{"compound": "hexagonal SnHgCa", "space_group": "P63mc, hexagonal", "method": "DFT (r2SCAN)", "TDDFT absorption depth at 30.4 nm [nm]": 13.8, "TDDFT absorption depth at 58.4 nm [nm]": 41.4, "TDDFT reflectance at 30.4 nm [%]": 0.94, "TDDFT reflectance at 58.4 nm [%]": 0.30}
{"compound": "orthorhombic Al3CuNi4", "space_group": "Cmmm, orthorhombic", "method": "DFT (r2SCAN)", "magnetic moment per atom [μB per atom]": 0.00}